First-principles data

adsorbed Al(C2H5)3 on the Al-terminated γ-TiAl(110) surface by r2SCAN+rVV10//rev-vdW-DF2 (remark: the same calculation in rev-vdW-DF2 missed its lab check on binding energies; some starts fell apart, so it may be short-lived; the slab's lower magnetic state isn't used) => ΔG_ads (harmonic approximation, 200 °C, 10 Pa) 0.13 eV, ΔG_ads (harmonic approximation, 300 °C, 10 Pa) 0.43 eV, ΔG_ads (harmonic approximation, 400 °C, 10 Pa) 0.73 eV
CH3F/Al3Ti(110) (Al-terminated) by rev-vdW-DF2 (remark: this method missed its lab check on binding energies) => ΔG_ads (harmonic approximation, 200 °C, 10 Pa) 0.77 eV, ΔG_ads (harmonic approximation, 300 °C, 10 Pa) 0.97 eV, ΔG_ads (harmonic approximation, 400 °C, 10 Pa) 1.16 eV
atomic F adsorbed on Mo/N-terminated β-Mo2N(001) by rev-vdW-DF2 (remark: this method missed its lab check on binding energies) => ΔG_ads (harmonic approximation, 200 °C, 10 Pa) -4.32 eV, ΔG_ads (harmonic approximation, 300 °C, 10 Pa) -4.11 eV, ΔG_ads (harmonic approximation, 400 °C, 10 Pa) -3.91 eV
cyclo[CH(CH(CH3)2)CH2CH2CH(CH3)CH2CH2] adsorbed on Ru(10-15) by optB88-vdW//rev-vdW-DF2 (remark: the same calculation in rev-vdW-DF2 missed its lab check on binding energies) => ΔG_ads (harmonic approximation, 200 °C, 10 Pa) -0.18 eV, ΔG_ads (harmonic approximation, 300 °C, 10 Pa) 0.09 eV, ΔG_ads (harmonic approximation, 400 °C, 10 Pa) 0.36 eV
SiCl3CH3(ads) on Si-terminated WSi2(112), tetragonal phase by optB88-vdW//rev-vdW-DF2 (remark: the same calculation in rev-vdW-DF2 missed its lab check on binding energies) => ΔG_ads (harmonic approximation, 200 °C, 10 Pa) 0.67 eV, ΔG_ads (harmonic approximation, 300 °C, 10 Pa) 0.90 eV, ΔG_ads (harmonic approximation, 400 °C, 10 Pa) 1.14 eV
PH3 surface species on tetragonal MoSi2(110) with Mo and Si in the outermost layer by RPBE//rev-vdW-DF2 (remark: the same calculation in rev-vdW-DF2 missed its lab check on binding energies) => ΔG_ads (harmonic approximation, 200 °C, 10 Pa) 0.15 eV, ΔG_ads (harmonic approximation, 300 °C, 10 Pa) 0.37 eV, ΔG_ads (harmonic approximation, 400 °C, 10 Pa) 0.59 eV
SiClF3 adsorbed on the (010) surface of NiSi with mixed Ni/Si termination (lattice parameters b < a < c) by optB88-vdW//rev-vdW-DF2 (remark: the same calculation in rev-vdW-DF2 missed its lab check on binding energies) => ΔG_ads (harmonic approximation, 200 °C, 10 Pa) 0.82 eV, ΔG_ads (harmonic approximation, 300 °C, 10 Pa) 1.04 eV, ΔG_ads (harmonic approximation, 400 °C, 10 Pa) 1.27 eV
CH2NH on the (321) surface of molybdenum by rev-vdW-DF2 (remark: this method missed its lab check on binding energies) => ΔG_ads (harmonic approximation, 200 °C, 10 Pa) -1.39 eV, ΔG_ads (harmonic approximation, 300 °C, 10 Pa) -1.12 eV, ΔG_ads (harmonic approximation, 400 °C, 10 Pa) -0.86 eV
EtCpH adsorbed on Ni-terminated δ-Ni2Si(100) (axes b < a < c), EtCpH: 1-ethylcyclopentadiene by optB88-vdW//rev-vdW-DF2 (remark: the same calculation in rev-vdW-DF2 missed its lab check on binding energies) => ΔG_ads (harmonic approximation, 200 °C, 10 Pa) -0.74 eV, ΔG_ads (harmonic approximation, 300 °C, 10 Pa) -0.45 eV, ΔG_ads (harmonic approximation, 400 °C, 10 Pa) -0.16 eV
[CH3][N]1[SiH]2[N]([CH3])[C]12[CH3] adsorbed on Ir(111) by r2SCAN+rVV10//rev-vdW-DF2 (remark: the same calculation in rev-vdW-DF2 missed its lab check on binding energies; a pose with a barely broken bond is lower; some starts fell apart, so it may be short-lived) => ΔG_ads (harmonic approximation, 200 °C, 10 Pa) -2.93 eV, ΔG_ads (harmonic approximation, 300 °C, 10 Pa) -2.57 eV, ΔG_ads (harmonic approximation, 400 °C, 10 Pa) -2.22 eV
CH2CHCHO on the (111) surface of nickel by optB88-vdW//rev-vdW-DF2 (remark: the same calculation in rev-vdW-DF2 missed its lab check on binding energies) => ΔG_ads (harmonic approximation, 200 °C, 10 Pa) -0.39 eV, ΔG_ads (harmonic approximation, 300 °C, 10 Pa) -0.11 eV, ΔG_ads (harmonic approximation, 400 °C, 10 Pa) 0.17 eV
SiH2Br2 adsorbed on the Si-terminated C54 TiSi2(111) surface by optB88-vdW//rev-vdW-DF2 (remark: the same calculation in rev-vdW-DF2 missed its lab check on binding energies; some starts fell apart, so it may be short-lived) => ΔG_ads (harmonic approximation, 200 °C, 10 Pa) 0.67 eV, ΔG_ads (harmonic approximation, 300 °C, 10 Pa) 0.93 eV, ΔG_ads (harmonic approximation, 400 °C, 10 Pa) 1.18 eV
adsorbed SiHCl3 on the silicon-terminated (210) surface of TiSi (indexed with b < c < a) by rev-vdW-DF2 (remark: this method missed its lab check on binding energies; some starts fell apart, so it may be short-lived) => ΔG_ads (harmonic approximation, 200 °C, 10 Pa) -0.20 eV, ΔG_ads (harmonic approximation, 300 °C, 10 Pa) 0.06 eV, ΔG_ads (harmonic approximation, 400 °C, 10 Pa) 0.31 eV
NbI5 adsorbed on Si-terminated NbSi2(10-12) by r2SCAN+rVV10//rev-vdW-DF2 (remark: the same calculation in rev-vdW-DF2 missed its lab check on binding energies; some starts fell apart, so it may be short-lived) => ΔG_ads (harmonic approximation, 200 °C, 10 Pa) -2.16 eV, ΔG_ads (harmonic approximation, 300 °C, 10 Pa) -1.87 eV, ΔG_ads (harmonic approximation, 400 °C, 10 Pa) -1.58 eV
F(ads) on NiAl(110), Al/Ni-terminated by optB88-vdW//rev-vdW-DF2 (remark: the same calculation in rev-vdW-DF2 missed its lab check on binding energies) => ΔG_ads (harmonic approximation, 200 °C, 10 Pa) -3.95 eV, ΔG_ads (harmonic approximation, 300 °C, 10 Pa) -3.76 eV, ΔG_ads (harmonic approximation, 400 °C, 10 Pa) -3.56 eV
SiH2(CH3)2 adsorbed on Cu(111) by r2SCAN+rVV10//rev-vdW-DF2 (remark: the same calculation in rev-vdW-DF2 missed its lab check on binding energies) => ΔG_ads (harmonic approximation, 200 °C, 10 Pa) 0.29 eV, ΔG_ads (harmonic approximation, 300 °C, 10 Pa) 0.52 eV, ΔG_ads (harmonic approximation, 400 °C, 10 Pa) 0.75 eV
adsorbed PtF5 on the Si-terminated (011) facet of PtSi (axes chosen so that b < a < c) by optB88-vdW//rev-vdW-DF2 (remark: the same calculation in rev-vdW-DF2 missed its lab check on binding energies; some starts fell apart, so it may be short-lived) => ΔG_ads (harmonic approximation, 200 °C, 10 Pa) -5.19 eV, ΔG_ads (harmonic approximation, 300 °C, 10 Pa) -4.92 eV, ΔG_ads (harmonic approximation, 400 °C, 10 Pa) -4.66 eV
AlH2(iPr-amd) adsorbed on Al/Co-terminated CoAl(110), iPr-amd: N,N'-diisopropylacetamidinate by RPBE//rev-vdW-DF2 (remark: the same calculation in rev-vdW-DF2 missed its lab check on binding energies) => ΔG_ads (harmonic approximation, 200 °C, 10 Pa) -1.11 eV, ΔG_ads (harmonic approximation, 300 °C, 10 Pa) -0.82 eV, ΔG_ads (harmonic approximation, 400 °C, 10 Pa) -0.53 eV
CO2 adsorbed on Al-terminated θ-CuAl2(001) by r2SCAN+rVV10//rev-vdW-DF2 (remark: the same calculation in rev-vdW-DF2 missed its lab check on binding energies) => ΔG_ads (harmonic approximation, 200 °C, 10 Pa) -0.52 eV, ΔG_ads (harmonic approximation, 300 °C, 10 Pa) -0.27 eV, ΔG_ads (harmonic approximation, 400 °C, 10 Pa) -0.02 eV
RhF5 on the (111) surface of rhodium by r2SCAN+rVV10//rev-vdW-DF2 (remark: the same calculation in rev-vdW-DF2 missed its lab check on binding energies; the slab's lower magnetic state isn't used) => ΔG_ads (harmonic approximation, 200 °C, 10 Pa) -4.10 eV, ΔG_ads (harmonic approximation, 300 °C, 10 Pa) -3.82 eV, ΔG_ads (harmonic approximation, 400 °C, 10 Pa) -3.53 eV
O2 adsorbate on the Al/Rh-terminated RhAl(110) facet by RPBE//rev-vdW-DF2 (remark: the same calculation in rev-vdW-DF2 missed its lab check on binding energies; some starts fell apart, so it may be short-lived) => ΔG_ads (harmonic approximation, 200 °C, 10 Pa) 0.51 eV, ΔG_ads (harmonic approximation, 300 °C, 10 Pa) 0.75 eV, ΔG_ads (harmonic approximation, 400 °C, 10 Pa) 1.00 eV
CO/RuAl(100) (Al-terminated) by r2SCAN+rVV10//rev-vdW-DF2 (remark: the same calculation in rev-vdW-DF2 missed its lab check on binding energies) => ΔG_ads (harmonic approximation, 200 °C, 10 Pa) 0.24 eV, ΔG_ads (harmonic approximation, 300 °C, 10 Pa) 0.46 eV, ΔG_ads (harmonic approximation, 400 °C, 10 Pa) 0.67 eV
PF3 adsorbate on the Co/Si-terminated CoSi(100) facet by optB88-vdW//rev-vdW-DF2 (remark: the same calculation in rev-vdW-DF2 missed its lab check on binding energies) => ΔG_ads (harmonic approximation, 200 °C, 10 Pa) -0.57 eV, ΔG_ads (harmonic approximation, 300 °C, 10 Pa) -0.32 eV, ΔG_ads (harmonic approximation, 400 °C, 10 Pa) -0.07 eV
AlCl2I adsorbed on Al/Sc-terminated Al3Sc(111) by rev-vdW-DF2 (remark: this method missed its lab check on binding energies; some starts fell apart, so it may be short-lived) => ΔG_ads (harmonic approximation, 200 °C, 10 Pa) -0.89 eV, ΔG_ads (harmonic approximation, 300 °C, 10 Pa) -0.64 eV, ΔG_ads (harmonic approximation, 400 °C, 10 Pa) -0.38 eV
BH2Cl on the (0001) surface of cobalt by optB88-vdW//rev-vdW-DF2 (remark: the same calculation in rev-vdW-DF2 missed its lab check on binding energies) => ΔG_ads (harmonic approximation, 200 °C, 10 Pa) -0.62 eV, ΔG_ads (harmonic approximation, 300 °C, 10 Pa) -0.36 eV, ΔG_ads (harmonic approximation, 400 °C, 10 Pa) -0.10 eV
HN(CH3)2 adsorbate on Si-terminated RhSi(011) with the MnP structure (lattice axes b < a < c) by RPBE//rev-vdW-DF2 (remark: the same calculation in rev-vdW-DF2 missed its lab check on binding energies) => ΔG_ads (harmonic approximation, 200 °C, 10 Pa) 0.50 eV, ΔG_ads (harmonic approximation, 300 °C, 10 Pa) 0.76 eV, ΔG_ads (harmonic approximation, 400 °C, 10 Pa) 1.01 eV
CH3NH2 adsorbed on Si-terminated ZrSi2(021) (axes c < a < b) by rev-vdW-DF2 (remark: this method missed its lab check on binding energies) => ΔG_ads (harmonic approximation, 200 °C, 10 Pa) 0.20 eV, ΔG_ads (harmonic approximation, 300 °C, 10 Pa) 0.44 eV, ΔG_ads (harmonic approximation, 400 °C, 10 Pa) 0.69 eV
Ru(EtCp)2 adsorbed on Ru/Si-terminated CsCl-type RuSi(110) by rev-vdW-DF2 (remark: this method missed its lab check on binding energies) => ΔG_ads (harmonic approximation, 200 °C, 10 Pa) 0.45 eV, ΔG_ads (harmonic approximation, 300 °C, 10 Pa) 0.72 eV, ΔG_ads (harmonic approximation, 400 °C, 10 Pa) 0.99 eV
Al(CH3)F2/Al3Ta(110) (Al-terminated) by RPBE//rev-vdW-DF2 (remark: the same calculation in rev-vdW-DF2 missed its lab check on binding energies) => ΔG_ads (harmonic approximation, 200 °C, 10 Pa) -0.10 eV, ΔG_ads (harmonic approximation, 300 °C, 10 Pa) 0.16 eV, ΔG_ads (harmonic approximation, 400 °C, 10 Pa) 0.42 eV
PH3/Mo3Si(110) (Si-terminated) by RPBE//rev-vdW-DF2 (remark: the same calculation in rev-vdW-DF2 missed its lab check on binding energies) => ΔG_ads (harmonic approximation, 200 °C, 10 Pa) 0.41 eV, ΔG_ads (harmonic approximation, 300 °C, 10 Pa) 0.65 eV, ΔG_ads (harmonic approximation, 400 °C, 10 Pa) 0.88 eV